Computed values

C10H8Cl2HgN2S2 [C2/c]; r²SCAN+rVV10; elastic constant (C11): 22.2 GPa; elastic constant (C12): 4.5 GPa; elastic constant (C13): 6.2 GPa; elastic constant (C22): 15.4 GPa; elastic constant (C23): 12.6 GPa; elastic constant (C33): 22.4 GPa
SrCaAu2Zn2 [P-3m1]; r2SCAN; elastic constant (C11): 103 GPa; elastic constant (C12): 65.6 GPa; elastic constant (C13): 37.8 GPa; elastic constant (C33): 54.3 GPa; elastic constant (C44): 17.4 GPa; elastic constant (C14): 0.9 GPa